formula, space group, system, theory, remark, result
ZrN (zirconium(III) nitride), No. 225, "yttrium diffusion via vacancies, Zr-site substitutional–vacancy pair, vacancy also on the Zr site", DFT (r2SCAN), -, "QB(Y, TS) from Bader charge analysis 1.83 e; local magnetic moment on Y in the transition state 0 Bohr magnetons; V_rel (saddle point) 8.6 Å³; closest Y-N contact in the saddle-point configuration 2.31 Å"
C-type (bixbyite) Y2O3(111) without adsorbates, -, "surface Y atom (bonded to 5 O, and to Cl of the adsorbate; 0.9 Å below the adsorbate-free surface's top heavy atom; one of 3 alike) beside reacted HCl (split into Cl (on Y) and H (on O)), coverage = 0.52/nm2", r2SCAN on r2SCAN+rVV10 geometries, other products may be lower, "ground-state Bader charge of Y 2.21 e; final-state partial charge on Y from Bader analysis, including the charge of the core hole 2.52 e; range of initial-state Y 3d5/2 core-level shifts among like atoms (max − min) 0.17 eV"
additional yttrium atom in an amorphous SiBCN matrix containing 8% hydrogen, -, "q = +1 e, averaged over the simulation cells", DFT (r2SCAN), the glass is a bond-switching model; the guest binds to a flaw of the glass in some cells, "Bader charge of Y at the start of migration 2.11 e; M_tot (initial state of migration) 0.0 Bohr magnetons; d_min(Y–X), X = any atom, migration initial state 2.26 Å; host strain energy at the start of the migration path 2.94 eV"
monoclinic hafnium dioxide, No. 14, "complex formed by aluminum on the hafnium site and yttrium on the hafnium site, charge -2, atom: Y with 7 O at 2.16 to 2.42 Å, part of the defect", DFT (r2SCAN), -, ground-state Bader charge of Y 2.23 e
m-HfO2(001) between two Ti3AlC(001) contacts, -, added Y atom (bonded to 6 O at 2.16 to 2.46 Å and 1 Al at 3.41 Å; 2.9 Å into the monoclinic HfO2(001) from the electrode's outer plane) at Y on Hf's site (2.9 Å into the monoclinic HfO2(001) from the electrode's outer plane) in a stack, DFT (r2SCAN), one small model of the interface; the stack's own moments are left out, ground-state Bader charge of Y 2.18 e; electron gain on the core-hole atom in bands within about 1 eV of the Fermi level 0.50